Within DFT-PBEsol, LaYTa₂O₈ (No. 3) (sheared by +1.2% between the [010] and [001] axes) is found to have an E_strain of 0.364 meV atom⁻¹ and a shear stress of 0.760 GPa.

Within DFT-r2SCAN, TaRu₄Au (No. 216) is found to have a formation enthalpy of 0.22 eV/atom.

Within MACE-MPA-0 (machine-learned potential), MnAu₆Cd (No. 12) is found to have a Hill shear modulus of 25.60 GPa, an E_VRH of 71.58 GPa, a ν_VRH of 0.398, a vL (polycrystal) of 3.116 km/s, a polycrystalline transverse sound velocity of 1.284 km/s and a ΘD (elastic) of 165.0 K.

Within PET-MAD-S 1.6 (machine-learned potential), CsBe₄As₃ (No. 123) (-3% uniaxial strain parallel to [001]) is found to have an E_strain of 3.447 meV atom⁻¹ and a uniaxial tensile stress (negative in compression) of -1.983 GPa.